With PBEsol, we obtain for W$_{3}$Sr$_{2}$O$_{8}$ in C2/m (-3.6% equibiaxial strain in (010)) a cell volume per atom of 12.6 A^3/atom.